Calculated properties

- TaNb3S8 (Imm2): rev-vdW-DF2 DOS within ~0.4 eV of EF 0.692 states/eV per atom
- Ti6Nb3FeIr2 (Cmmm): mBEEF DOS within ~0.4 eV of EF 0.878 states/eV per atom, spin polarization P close to the Fermi level 5.91 %, maximum local spin moment 1.476 μ_B